Calculated properties

Task: estimate the PET-MAD-S 1.6 (machine-learned potential) result for ZrMoGeSi3 in Amm2.
Answer: volume 15.1 Å³/atom

Task: estimate the rigid-ion Morse (force field) result for Ba2CaSn3O9 in P4/mmm (remark: without LO-TO splitting).
Answer: highest zone-center phonon 798 cm-1

Q: What does SCAN give for RuCoNi2Si8 in Cmmm?
A: The density of states within about 0.4 eV of the Fermi level is 0.243 states/eV per atom.

Q: What does GFN1-xTB (tight binding) give for ordered InP0.5As0.5 in Pmm2 (+3% (001) biaxial strain)?
A: The volume is 27.8 Å³/atom.

Q: What does rSCAN give for Co3NiGe4 in R3 (lattice fixed to that of Co3NiSi4)?
A: The density of states within about 0.2 eV of the Fermi level is 0.368 states/eV per atom.

Q: What does HSE06@PBE give for ordered Ga0.75Al0.25As in Pmm2 (uniaxial strain ε = +2% along [100])?
A: The theoretical smallest direct gap is 1.390 eV.
Measurements on Ga0.75Al0.25As (alloy, F-43m) find a band gap of 1.81 eV (film, 300 K, direct, reflectivity).

Task: estimate the PW91 result for TiO2 in P4_2/nmc (lattice fixed to that of HfO2).
Answer: theoretical smallest direct gap 2.119 eV
Experiment gives unstrained TiO2 (anatase, I41/amd) a smallest direct gap of 3.5 eV.

Q: What does PET-OMat-S (machine-learned potential) give for CoPtCu in P3m1 (remark: without LO-TO splitting)?
A: The highest zone-center phonon is 253 cm-1.

Q: What does DFT (PBEsol) give for CsRbSnI6 in F-43m (+2.25% axial strain along [111] at fixed cross-section)?
A: The energy relative to the unstrained cell is 1.281 meV/atom and the uniaxial stress, positive in tension is 0.426 GPa.

Q: What does DFT (PBE) give for ordered In0.5Ga0.5N in R-3m?
A: The volume is 11.4 Å³/atom.

Task: estimate the PBE0+D3(BJ)-ATM result for Ga2ScAlO6 in P1 (+1.5% biaxial strain in (100), no Poisson relaxation).
Answer: theoretical band gap 5.40 eV

Q: What does DFT (PBE) give for GeSi2O6 in C2/c?
A: The formation energy is -2.33 eV/atom.